DFT results

According to DFT-r2SCAN, B at the C position (BC) in C1 Mg2 Sc6 (Fm-3m) (1 in 4) has a density of states within about 0.4 eV of the Fermi level of 0.991 states/eV per atom.
At the MS0 level, BaTiPt (P4/nmm) shows a density of states within about 0.4 eV of the Fermi level of 1.092 states/eV per atom.
At the WC level, CsCl-type CoSi (Pm-3m) shows a density of states within about 0.4 eV of the Fermi level of 0.692 states/eV per atom, a spin polarisation near the Fermi level of -37.15 % and a largest spin moment on one atom of 0.486 μB.
According to DFT-HSE06, a neutral Ni vacancy (VNi) in Co1 Ni1 P2 Sr1 (I-4m2) (25-atom cell) has a density of states within about 0.4 eV of the Fermi level of 0.347 states/eV per atom, a spin polarisation near the Fermi level of 15.41 %, a net spin moment of the cell of 7.854 μB and a largest spin moment on one atom of 1.486 μB.
At the DFT-PBEsol level, a neutral Ti-on-Bi antisite (TiBi) in Bi1 Ti7 (I4/mmm) (32-atom cell) shows a density of states within about 0.4 eV of the Fermi level of 1.393 states/eV per atom.
At the rev-vdW-DF2 level, neutral interstitial Ge (Ge_i) in Co1 Ge4 Ni6 (P3m1) (33-atom cell) (remark: doubtful: the average over energy may be far from the value at the Fermi level itself, and can even change the other way) shows a density of states within about 0.4 eV of the Fermi level of 0.540 states/eV per atom.
According to r2SCAN-L, Ag at the Rh position (AgRh) in Rh2 Y1 Zn3 (P6/mmm) (1 in 12) has a density of states within about 0.4 eV of the Fermi level of 0.571 states/eV per atom.
According to OFR2, neutral interstitial Ca (Ca_i) in Ag9 Ca2 Sr1 (C2/m) (36-atom cell) has a density of states within about 0.4 eV of the Fermi level of 0.448 states/eV per atom.